Simulation summary

According to HSE06, the (001) surface of Ba3SiO [Pnma] (7.4 Å slab) has an electron affinity of 1.40 eV.
At the HSE06 level, the (001) surface of Al6Ni2Co3Rh [C2/m] (18.3 Å slab) shows a calculated band gap of 0.00 eV.
At the MS-PBEl level, Cu substituting for Pt in VWRhPt [Pmmm] (1 in 8) (remark: doubtful: it includes the strain energy of another functional's geometry) shows a substitution energy of 1.70 eV.
According to rev-vdW-DF2, an In-on-Pb substitution (InPb) (site 2 of 7) in SnPb7Se3Te5 [P1] (1-in-14 replacement) (remark: doubtful: it includes the strain energy of another functional's geometry) has a substitution energy of 0.54 eV.